| crystal | case | functional | remark | Gibbs energy ΔG of the post-reactive complex relative to the reactants at infinite separation (25 °C) [kJ/mol] |
|---|---|---|---|---|
| SiGe etching in water (cluster Si(GeH3)(OH)2-GeH3, Si-Ge bond broken by 2 HF) | associative mechanism, 3 additional explicit waters, preformed etchant complex at 1 mol/L | PBE0-D3(BJ)/SMD//B3LYP-D4 | this method missed its lab check | -77.4 |
| aqueous-phase Si–N bond scission by F⁻/NH4⁺ in the SiN_x model cluster Si(NH2)2F-NHSiH3 | associative mechanism, 3 additional explicit waters, preformed etchant complex at 1 mol/L | r2SCAN-D4/SMD//B3LYP-D4 | this method missed its lab check | -70.4 |
| breaking of the In-O bond in a cluster model of In2O3, In(OH)2(H2O)-OIn(OH)2(H2O), by aqueous H2O2 along a pathway that preserves the latter's O-O bond | microsolvated by 3 extra waters, 1 mol/L etchant, metal binds the entering ligand first | ωB97M-V/SMD//B3LYP-D4 | this method missed its lab check; includes the metal's uptake of water; the metal may hold too few waters; forms with a further bridge, which can be much lower, were left out | -4.9 |
| Si–O bond breaking in Si(OH)3-OHf(OH)3 (a cluster representing hafnium silicate) via H3O⁺-assisted hydrolysis in water | explicit solvation by 3 further H2O, 1 mol dm⁻³ etchant, by an associative mechanism | PBE0-D3(BJ)/SMD//B3LYP-D4 | this method missed its lab check; includes the metal's uptake of water; the metal may hold too few waters; forms with a further bridge, which can be much lower, were left out | -27.6 |
| aqueous-phase scission of the gallium–arsenic bond in GaCl2(H2O)-AsH2 (a molecular model for GaAs) by H3PO4 | microsolvated by 3 extra waters, 1 mol/L etchant, metal binds the entering ligand first | r2SCAN-D4/SMD//B3LYP-D4 | this method missed its lab check; includes the metal's uptake of water; the metal may hold too few waters | -14.6 |
| the aqueous cleavage of the Si-N bond of Si(OH)2-NH in the ring Si(OH)2NH(SiH2NH)3 (a cluster model of silicon nitride) by water | 3 further explicit waters, in pure water, associative path | ωB97M-V/C-PCM//B3LYP-D4 | this method missed its lab check | -8.9 |
| the aqueous cleavage of the Hf-O bond of Hf(OH)3-OZr(OH)3 (a cluster model of doped or mixed HfO2) by F⁻ | 3 further explicit waters, etchant at 1 mol/L, a path on which the metal first binds the new group | r2SCAN-D4/SMD//B3LYP-D4 | this method missed its lab check; includes the metal's uptake of water; the metal may hold too few waters; forms with a further bridge, which can be much lower, were left out | -73.2 |
| Ge–Si scission in SiGe by F⁻(aq) with NH4⁺(aq) (cluster model: Ge(SiH3)(OH)2-SiH3) | associative mechanism, 3 additional explicit waters, preformed etchant complex at 1 mol/L | LC-ωPBE-D3(BJ)/SMD//B3LYP-D4 | this method missed its lab check | 9.1 |
| aqueous cleavage of the In-O bond of [In(OH)3-OSi(OH)3]⁻ (a cluster model of a silicate of In) by H2O2 (keeping its O-O bond) | microsolvated by 3 extra waters, 1 mol/L etchant, metal binds the entering ligand first | LC-ωPBE-D3(BJ)/SMD//B3LYP-D4 | this method missed its lab check; includes the metal's uptake of water; the metal may hold too few waters; forms with a further bridge, which can be much lower, were left out | 15.4 |
| aqueous reaction of H3PO4 with Si(NH2)(OH)2–NH2 (a molecular model of silicon nitride) to cleave the Si–N linkage | explicit solvation by 3 further H2O, 1 mol dm⁻³ etchant, by an associative mechanism | PBE0-D3(BJ)/SMD//B3LYP-D4 | this method missed its lab check | -102.4 |
| the aqueous cleavage of the Si-Si bond of Si(NH2)3-SiH3 (a cluster model of silicon-rich nitride) by HF | 3 further explicit waters, etchant at 1 mol/L, associative path | ωB97M-V/C-PCM//B3LYP-D4 | this method missed its lab check | -155.1 |
| aqueous cleavage of the Si-Si bond of SiH2(OH)-SiH2BH3⁻ (a cluster model of boron-doped silicon) by OH⁻ | explicit solvation by 3 further H2O, 1 mol dm⁻³ etchant, by an associative mechanism | PBE0-D3(BJ)/SMD//B3LYP-D4 | this method missed its lab check; continuum solvation is poor at so high a charge | -88.9 |